SmNiSi in I41md was studied in DFT-PBEsol, where its total magnetic moment per atom equals 1.87 Bohr magnetons per atom.
Within DFT (LDA), Ba3Ta2CrO9 in P-3m1 is found to have a total magnetic moment per atom of 0.13 Bohr magnetons per atom.
Co2PtFe4 in I4mm was studied in DFT-r2SCAN, where its total magnetic moment per atom equals 2.21 Bohr magnetons per atom.
rhombohedral BiFeO3 (strained +5.4% in shear between [1-100] and [11-20]) was studied in DFT-PBEsol, where its total magnetic moment per atom equals 0.00 Bohr magnetons per atom. When BiFeO3 (perovskite) is measured, the saturation moment per atom is 0.01 μB (in a saturating field, 5 K, weak ferromagnetism of canted antiferromagnet, epitaxial film, SQUID magnetometry).
TiCo8 in I4/mmm (-0.8% uniaxial strain along [001]) was studied in DFT-PBEsol, where its total magnetic moment per atom equals 1.15 Bohr magnetons per atom.
MoCo4Ni3 in I4/mmm (at 6 GPa) was studied in vdW-DF2, where its total magnetic moment per atom equals 0.51 Bohr magnetons per atom.
VCo5Ga6 in Immm ((010) in-plane biaxial strain of +2%) was studied in DFT-r2SCAN, where its total magnetic moment per atom equals 0.38 Bohr magnetons per atom.
Within DFT-PBEsol, MgNi2O4 in Cmcm (lattice parameters set to MgTi2O4 values) is found to have a total magnetic moment per atom of 0.28 Bohr magnetons per atom.
Zr4Co3NiSi4 in I-42m (+1.5% equibiaxial strain in (001), other strain components zero) was studied in DFT-PBEsol (remark: doubtful: the smearing may have much effect on the result), where its total magnetic moment per atom equals 0.22 Bohr magnetons per atom.
FeAl in Pnma was studied in PBEsol+SOC, where its total magnetic moment per atom equals 0.91 Bohr magnetons per atom.
Ni8Zn in I4/mmm (-1% uniaxial strain along [110]) was studied in DFT-HSE06, where its total magnetic moment per atom equals 0.60 Bohr magnetons per atom.
Within DFT-r2SCAN, Li2PbMnCl6 in P-1 (parallel spins) is found to have a total magnetic moment per atom of 0.50 Bohr magnetons per atom.